compound  symmetry  system  method  density of states within about 0.4 eV of the Fermi energy [states/eV per atom]
Mo13Ti3  No. 38  -  DFT (LDA)  0.635
BiZr  No. 198  neutral Bi-on-Zr antisite defect (Bi_Zr), 32 atoms per supercell  BEEF-vdW  0.543